Simulation summary

r²SCAN predicts that SrSc<sub>2</sub>Pt<sub>2</sub> in I4/mmm has an average imaginary part of the interband relative permittivity (800–2500 nm) of 25.
r²SCAN predicts that Au6ZnSn in C2/m has an average imaginary part of the interband relative permittivity (800–2500 nm) of 44.